Simulation summary

wurtzite AlN with Mg on 25% of the cation sites and Hf on 25% of the cation sites, with the dopants filling adjacent basal planes in turn (stress-free, Al24Mg12Hf12N48 cell, lowest unconstrained path found for polarization reversal in 48 formula units) was studied in r²SCAN (remark: not checked against measurements; its saddle is one of uniform reversal), where its switching barrier equals 53.8 meV per formula unit.

Within GGA-PBEsol, polar orthorhombic HfO₂ (space group Pca2_1) with 6.25% of the cations replaced by La and 3.12% of the anions replaced by H (unstressed, one Hf₃₀La₂O₆₂H₂ SQS, uniform polarization inversion, SA-type oxygen displacement across the cation planes, Pbcm structure on the path) (remark: not checked against measurements) is found to have a switching barrier of 156.3 meV per formula unit, an energy of the reversed state relative to the start, with the dopants left in place of -0.1 meV per formula unit and a spontaneous polarization (half the charge switched along c) of 66.6 μC/cm².

Within r²SCAN, wurtzite GaN with Be on 25% of the cation sites and Ge on 25% of the cation sites (stress-free, one quasi-random Ga24Be12Ge12N48 cell, uniform polarization reversal through the layered hexagonal structure) (remark: not checked against measurements) is found to have a switching barrier of 462.7 meV per formula unit, an energy of the reversed state relative to the start, with the dopants left in place of 6.1 meV per formula unit and a spontaneous polarization (half the charge switched along c) of 142.3 μC/cm².

vacancy-compensated, anion-doped Pca2₁ ZrO₂ with N on 3.12% of anion sites and 1.56% of O sites empty ((001) thin film, ε_biaxial = +2%, Zr₃₂O₆₁N₂ supercell, coherent switching by interchange of the polar and spacer layers) was studied in r²SCAN+rVV10 (remark: not checked against measurements; the path passes a structure below both polar states), where its switching barrier equals 28.1 meV per formula unit.

ZrO₂ (orthorhombic, Pca21, polar) with 1.56% of the anions replaced by N and 1.56% by F (unclamped Zr₃₂O₆₂NF supercell, homogeneous polarization inversion via centrosymmetric Pbcm, O shifting across the cation planes) was studied in GGA-PBEsol (remark: not checked against measurements), where its switching barrier equals 134.0 meV per formula unit, its energy of the reversed state relative to the start, with the dopants left in place equals 2.9 meV per formula unit and its spontaneous polarization (half the charge switched along c) equals 65.6 μC/cm².

wurtzite GaN co-doped with Zn (16.7% of cation sites) and Ge (16.7% of cation sites) (zero stress, single Ga₃₂Zn₈Ge₈N₄₈ SQS, lowest-energy unconstrained switching path found, 48 f.u. reversed) was studied in r²SCAN+rVV10 (remark: not checked against measurements), where its switching barrier equals 108.2 meV per formula unit.

polar Pca2₁ HfO₂ containing Y on 6.25% of cation sites together with compensating O-site vacancies on 1.56% of O sites ((001)-oriented film at +3% epitaxial strain, biaxial, one Hf₃₀Y₂O₆₃ special quasirandom structure, uniform switching through the Pbcm phase, oxygen ions passing through the cation planes) was studied in HSE06 on r²SCAN+rVV10 geometries (remark: not checked against measurements), where its switching barrier equals 209.9 meV per formula unit.

wurtzite GaN co-doped with Mg (16.7% of cation sites) and Zr (16.7% of cation sites) ((0001) layer, -2% biaxial strain, one quasi-random Ga₃₂Mg₈Zr₈N₄₈ structure, lowest polarization-inversion path found with no constraint on the path, 48 formula units) was studied in HSE06 on r²SCAN+rVV10 geometries (remark: not checked against measurements), where its switching barrier equals 83.3 meV per formula unit.